Computed values

Hf4C2TeSe (P-6m2, No. 187) by DFT-r2SCAN => bulk modulus 159 GPa